Compound & Theory & Remark & Result \\
\hline
the reaction Ta(N(CH3)2)* + H* → Ta* + HN(CH3)2* on Si-terminated TaSi2(10-12) & harmonic transition-state theory on rev-vdW-DF2 & this method missed its lab check on barriers; the saddle is only one stage's, and another may be higher; DFT didn't follow the whole path & log10 of the forward rate constant in s⁻¹ (200 °C, per site at unit coverages) -8.3; log10 of the forward rate constant in s⁻¹ (300 °C, per site at unit coverages) -4.6; log10 of the forward rate constant in s⁻¹ (400 °C, per site at unit coverages) -1.9; log10 of the backward rate constant in s⁻¹ (300 °C, per site at unit coverages) 7.2 \\
reaction Al(CH2CHCH2)(N(CH3)2)* → Al(N(CH3)2)* + CH2CHCH2* on Al/Ir-terminated IrAl(110) & harmonic transition-state theory on r²SCAN+rVV10//rev-vdW-DF2 & the same calculation in rev-vdW-DF2 missed its lab check on barriers & log10 of the forward rate constant in s⁻¹ (200 °C) 10.0; log10 of the forward rate constant in s⁻¹ (300 °C) 10.7; log10 of the forward rate constant in s⁻¹ (400 °C) 11.3; log10 of the backward rate constant in s⁻¹ (300 °C, per site at unit coverages) 5.1 \\
the reaction cyclo[C(C(CH2)(CH3))CHCHC(CH3)CHCH]* → cyclo[C(C(CH2)2)CHCHC(CH3)CHCH]* + H* on Ru(10-15) & harmonic transition-state theory on optB88-vdW//rev-vdW-DF2 & the same calculation in rev-vdW-DF2 missed its lab check on barriers & log10 of the forward rate constant in s⁻¹ (200 °C) 9.0; log10 of the forward rate constant in s⁻¹ (300 °C) 9.7; log10 of the forward rate constant in s⁻¹ (400 °C) 10.1; log10 of the backward rate constant in s⁻¹ (300 °C, per site at unit coverages) 6.4; log10 of the reaction probability per collision from the gas (300 °C) 0.0 \\
H atom transfer from adsorbed CH₂NH₂ to the Al-terminated RuAl(100) surface, leaving CHNH₂* & harmonic transition-state theory on optB88-vdW//rev-vdW-DF2 & the same calculation in rev-vdW-DF2 missed its lab check on barriers & log10 of the forward rate constant in s⁻¹ (200 °C) -2.4; log10 of the forward rate constant in s⁻¹ (300 °C) 0.4; log10 of the forward rate constant in s⁻¹ (400 °C) 2.4; log10 of the backward rate constant in s⁻¹ (300 °C, per site at unit coverages) 9.2 \\